Computed values

Q: What does PBE+D3(BJ) give for monoclinic In3SbSe3Te3 [Pm, no. 6]?
A: The minimum optical phonon frequency ω_min at the Γ point (imaginary modes negative) is 40.28 cm^-1.

Task: estimate the PET-MAD-S 1.6 (machine-learned potential) result for orthorhombic VMoC2 [Pmma, no. 51].
Answer: minimum optical phonon frequency ω_min at the Γ point (imaginary modes negative) 164.9 cm^-1

Task: estimate the GFN1-xTB (tight binding) result for rutile titanium dioxide (strained +3.6% in shear between [110] and [001]).
Answer: minimum optical phonon frequency ω_min at the Γ point (imaginary modes negative) -184.8 cm^-1

Task: estimate the SevenNet-0 (machine-learned potential) result for hexagonal diamond Si [P63/mmc] (+3.6% biaxial strain in the (0001) plane, other dimensions held).
Answer: minimum optical phonon frequency ω_min at the Γ point (imaginary modes negative) 138.2 cm^-1

Q: What does PET-OMat-S (machine-learned potential) give for tetragonal TiSi4C5 [I-4m2, no. 119]?
A: The minimum optical phonon frequency ω_min at the Γ point (imaginary modes negative) is 145.3 cm^-1.

Q: What does DFT-LDA give for MnSnBi [Fmmm]?
A: The minimum optical phonon frequency ω_min at the Γ point (imaginary modes negative) is 73.82 cm^-1.

Task: estimate the SevenNet-0 (machine-learned potential) result for cubic NiPtSi [F-43m, no. 216].
Answer: minimum optical phonon frequency ω_min at the Γ point (imaginary modes negative) 187.3 cm^-1

Q: What does PBE+D3(BJ) give for rhombohedral Ga4TeSe2S [R3m, no. 160]?
A: The minimum optical phonon frequency ω_min at the Γ point (imaginary modes negative) is 22.49 cm^-1.

Task: estimate the PET-OMat-S (machine-learned potential) result for GeSi5 [Imm2] (at 8 GPa).
Answer: minimum optical phonon frequency ω_min at the Γ point (imaginary modes negative) 109.5 cm^-1

Task: estimate the MACE-MPA-0 (machine-learned potential) result for tetragonal AlYLu2O6 [I4/m, no. 87].
Answer: minimum optical phonon frequency ω_min at the Γ point (imaginary modes negative) -255.5 cm^-1

Task: estimate the DFT (PBE) result for rhombohedral AlInO3 [R32, no. 155].
Answer: minimum optical phonon frequency ω_min at the Γ point (imaginary modes negative) 142.8 cm^-1, average high-frequency dielectric constant 4.165, mean long-wavelength refractive index 2.041 and optical anisotropy Δn (ne − no) -0.076

Q: What does DFT-LDA give for tetragonal BiNa3O4 [I-42m, no. 121]?
A: The minimum optical phonon frequency ω_min at the Γ point (imaginary modes negative) is 131.3 cm^-1.

Q: What does SevenNet-0 (machine-learned potential) give for cubic barium aluminum tantalate [Fm-3m, no. 225]?
A: The minimum optical phonon frequency ω_min at the Γ point (imaginary modes negative) is 125.8 cm^-1.

Q: What does RPBE give for In2AsSb [P-4m2] (at 1.5 GPa)?
A: The minimum optical phonon frequency ω_min at the Γ point (imaginary modes negative) is 42.04 cm^-1.

Task: estimate the DFT (PBEsol) result for B2PN [P-4m2] (on the lattice of B2AsN).
Answer: minimum optical phonon frequency ω_min at the Γ point (imaginary modes negative) 401.3 cm^-1

Task: estimate the PET-OMAD-S (machine-learned potential) result for Na2PtO2 [Immm] (+1.2% biaxial strain in the (001) plane).
Answer: minimum optical phonon frequency ω_min at the Γ point (imaginary modes negative) 126.2 cm^-1